Simulation summary

| Compound | Case | Method | Remark | IAO-derived net atomic charge q(C) in the ground state [e] |
|---|---|---|---|---|
| SiO₂ film on (11̄00)-oriented 4H-SiC | added C atom (bonded to 1 O at 1.12 Å; 3.5 Å into the amorphous SiO2 from the interface) at interstitial C (charge +1; spin moment 1 μB; 3.5 Å into the amorphous SiO2 from the interface) in a stack | HSE06 | one small model of the interface; atoms move off their sites | 0.23 |